Within r²SCAN+rVV10, a short-circuited RuO2(100)/Hf0.5Zr0.5O2(001)/RuO2(100) capacitor with a polar Pca2_1 film and O-terminated electrodes (8 cation planes thick, ordered alloy, rutile RuO2 strained to fit the film, abrupt single-domain model, polarization counted from cubic fluorite, with 1/2 O removed and 1/2 F added for each outermost cation at its top interface, polarized away from the top interface, at the interface that the polarization points away from) (remark: not checked against measurements; the film reconstructed here) is found to have an areal density of contacts from the film's Zr to the electrode's Ru of 6.3 per nm², a shortest length of contacts from the film's Zr to the electrode's Ru of 2.92 Å, a mean length of contacts from the film's Zr to the electrode's Ru of 3.31 Å, an areal density of contacts from the film's Hf to the electrode's Ru of 6.3 per nm², a shortest length of contacts from the film's Hf to the electrode's Ru of 3.05 Å and a mean length of contacts from the film's Hf to the electrode's Ru of 3.27 Å.